(101)-oriented α-cristobalite SiO2 with a single-silanol surface concentration of 4.9 × 10¹⁴ cm⁻², N atom (in C7H12HfNS; bonded to 2 C and Hf) of the adsorbed product of the step O-Hf(C5H5)(NMe2)2* + H2S → O-Hf(C5H5)(NMe2)(SH)* + HNMe2 (earlier: HfCp(NMe2)3 binds at O-H and loses NMe2 as HNMe2), coverage 0.61 × 10¹⁴ cm⁻²; r2SCAN ΔSCF on r2SCAN+rVV10 geometries (remark: not checked against measurements; the product may have lower forms); ΔBE(N 1s) vs. N bonded to 2 C and 1 Hf in HfCp(NMe2)3(g): 0.44 eV; N 1s core-level shift in the initial-state approximation, referenced to N bonded to 2 C and Hf in gaseous tris(dimethylamido)cyclopentadienylhafnium: 1.02 eV; core-hole screening contribution to the N 1s BE shift (referenced to N with 2 C and one Hf as bonded neighbors in HfCp(NMe2)3 vapor): -0.58 eV
β-N4Si3 in P63/m, no. 176, C incorporated on the Si sublattice, charge -2, atom: N with 1 C at 1.51 Å and 2 Si at 1.71 to 1.72 Å, 1.5 Å from the defect; HSE06 ΔSCF on r2SCAN geometries (remark: such values missed their lab check); N 1s binding energy shift with respect to the corresponding site in the pristine bulk: -1.44 eV; N 1s core-level shift with respect to the site-averaged pristine bulk value: -1.34 eV